Calculated properties

NiPd in R-3m
functional: rSCAN
density of states within about 0.2 eV of the Fermi level: 0.918 states/eV per atom
mean Fermi velocity: 3.707 10⁵ m/s
spin polarisation near the Fermi level: -70.35 %
largest spin moment on one atom: 0.949 μB

NaLaTi2O6 in P4/mmm
functional: GGA-PBEsol
lowest optical phonon at the zone centre (negative if imaginary): 35.29 cm⁻¹

Al2GaInO6 in R3, -3% biaxial strain in the (10-10) plane, other dimensions held
functional: PBE+D3(BJ)
calculated smallest direct gap: 3.532 eV

Pb4S3Te in Cm, P1 order with 46% unlike pairs
functional: DFT-LDA
remark: doubtful: it includes the strain energy of another functional's geometry
formation energy: -0.47 eV/atom

CuInO in Cmme
functional: MACE-MPA-0 (machine-learned potential)
volume: 17.7 Å³/atom

LiSbHf2O6 in I-42m, at 8 GPa
functional: GGA-PBE
hole mass (harmonic mean over directions): 1.117 m_e

NbSeTe in P3m1, -2.4% biaxial strain in the (0001) plane
functional: PBE+D3(BJ)
lattice constant a: 3.438 Å
lattice constant c: 26.02 Å
density: 7.469 g/cm³
mean distance to the nearest neighbour: 2.662 Å
shortest distance from Se to its first shell of neighbours: 2.582 Å
longest distance from Se to its first shell of neighbours: 2.604 Å

AgLuRb2I6 in Fm-3m
functional: PET-OMAD-S+D3(BJ) (machine-learned potential)
bulk modulus: 24 GPa

ZrTiS4 in P-3m1, -1.2% biaxial strain in the (0001) plane
functional: r²SCAN
calculated band gap: 0.50 eV

Ge2O3H2 in R-3
functional: r2SCAN+D3(BJ)
lattice constant a: 8.999 Å
lattice constant c: 15.51 Å
density: 3.578 g/cm³
mean distance to the nearest neighbour: 1.611 Å
shortest distance from Ge to its first shell of neighbours: 1.492 Å
longest distance from Ge to its first shell of neighbours: 1.509 Å

HfZr3O8 in Amm2, +1.5% biaxial strain in the (001) plane
functional: GGA-PBEsol
lattice constant a: 3.633 Å
lattice constant b: 7.264 Å
lattice constant c: 10.27 Å
density: 7.109 g/cm³
mean distance to the nearest neighbour: 2.085 Å
shortest distance from O to its first shell of neighbours: 2.075 Å

ZnCdS2 in P3m1, +1% uniaxial strain along [0001]
functional: PET-OMAD-S (machine-learned potential)
energy relative to the unstrained cell: 0.644 meV/atom
uniaxial stress, positive in tension: 0.956 GPa

Sn2AgCu5 in Pmm2
functional: BLYP
density of states at the Fermi level: 0.278 states/eV per atom

AlGaIn2N4 in P1, P1 order with 67% unlike pairs
functional: GFN1-xTB (tight binding)
energy relative to the Cm order: -0.641 meV/atom

Mo6WTa in Pm, +0.5% biaxial strain in the (001) plane
functional: PET-OMAD-S (machine-learned potential)
volume: 15.7 Å³/atom

AlBAs2 in P-6m2
functional: PBE+D3(BJ)
density: 3.661 g/cm³
mean distance to the nearest neighbour: 2.193 Å
lattice constant a: 3.798 Å
lattice constant c: 6.814 Å
mean distance from the As site to its 3 nearest neighbours: 2.193 Å

LaYSc2O6 in P4/mmm
functional: GGA-PBEsol
density: 5.387 g/cm³
mean distance to the nearest neighbour: 2.155 Å
lattice constant a: 3.996 Å
lattice constant c: 7.988 Å
mean distance from the Sc site to its 6 nearest neighbours: 1.998 Å

V2WMoS8 in P-6m2
functional: HSE
magnetic moment: 0.17 μB/atom

Zn3SnS4 in P4/mmm
functional: GGA-PBE
lattice constant a: 3.794 Å
lattice constant c: 10.44 Å
density: 4.896 g/cm³
mean distance to the nearest neighbour: 2.510 Å

Zn3MgO4 in P3m1, +0.8% biaxial strain in the (0001) plane
functional: rigid-ion Morse (force field)
energy relative to the unstrained cell: 0.753 meV/atom
mean in-plane stress, positive in tension: 1.262 GPa

La2GeSiO7 in Cm
functional: r²SCAN
mean distance from the La site to its 6 nearest neighbours: 2.428 Å

Fe4GeSi3 in R3
functional: optB86b-vdW
remark: doubtful: the gap is so narrow that the bands may be crossed or inverted
calculated band gap: 0.12 eV

ZrSrO2 in R3m
functional: MACE-MPA-0 (machine-learned potential)
formation energy: -2.60 eV/atom

GePb5 in P3m1
functional: PET-OMat-S (machine-learned potential)
formation energy: 0.30 eV/atom